A (010) slab of LaNi₂Zn₅ (~7 Å thick, indexed on the ordered crystal's axes, outermost Zn replaced by Mg) was studied in SCAN+rVV10, where its work function equals 3.3 eV. Within r²SCAN, CdAt₃ (C2) is found to have a lattice constant a of 13.24 Å, a lattice constant b of 7.097 Å and a lattice constant c of 9.464 Å. A neutral Ru-on-Ga antisite (next to 3 Ru and 6 Sc) in ScRuGa (P-62m) (27-atom cell, from the pure elements) was studied in PBEsol, where its formation energy equals 1.6 eV. The V(In)× defect (site 5 of 6) in ScIn₆GaN₈ (Pm) (32-atom host supercell) was studied in r²SCAN, where its net spin moment of the cell equals 3 μB and its largest spin moment on one atom equals 0.724 μB. Y2Sc4Sn3O2 (I4/mmm) was studied in optPBE-vdW, where its density of states within about 0.4 eV of the Fermi level equals 0.540 states/eV per atom. Within HSE06, a Sr₄SbTe₂Cl(100) slab (I4/mmm) (16.3 Å thick) is found to have a calculated band gap of 1.8 eV. The Fᵢ× defect in Pb₂Cd₂S₃Te (P1) (relative to the pure elements, supercell of 32 atoms) was studied in vdW-DF-cx (remark: doubtful: it includes the strain energy of another functional's geometry), where its formation energy equals -2.3 eV. Hf₈Si (I4/mmm) was studied in PBEsol, where its elastic constant C33 equals 158.8 GPa, its elastic constant C44 equals 74.97 GPa, its Poisson's ratio (Hill average) equals 0.313, its longitudinal speed of sound in a polycrystal equals 3.735 km/s, its transverse speed of sound in a polycrystal equals 1.950 km/s and its elastic Debye temperature equals 238.3 K.